MgPbSSe (11-20) surface (P-6m2), 4.0 Å film / SCAN / electron affinity 3.3 eV
Hg4ZnSe4Te (Imm2), (010) surface, 8.7 Å film / GGA-PBEsol / electron affinity 4.6 eV
TiPtSe4 (C2/m), 2D slab, 2 layers / r²SCAN+D3(BJ) / electron affinity 4.9 eV
RbNaTlBi (11-20) surface (R3m), 5.3 Å film / DFT-LDA / electron affinity 1.6 eV
ordered Mg0.5Cd0.5I2 (P2/m), 2D slab, 1 layer / TASK / electron affinity 3.3 eV
CsRbTlSb (0 1 0) surface (Imm2), 9.3 Å film / r²SCAN / electron affinity 2.0 eV
KNa2VO4 (1 0 0) surface (I-42m), 14.3 Å film / r²SCAN+rVV10 / electron affinity 2.7 eV
NaReO4 (1 0 1) surface (I4_1/a), 9.8 Å film / AM05 / electron affinity 3.2 eV
MnNiF6 (11-20) surface (R-3), 9.9 Å film / GGA-PBEsol / electron affinity 7.9 eV
La6PAs5 (C2/m), (010) surface, 12.9 Å film / GAM / electron affinity 3.3 eV
ordered YP0.8Sb0.2 (11-20) surface (R-3m), 8.0 Å film / HSE (remark: doubtful) / electron affinity 3.6 eV
RbAuSeS2 (C2/c), (001) surface, 13.7 Å film / r²SCAN+D4 / electron affinity 3.1 eV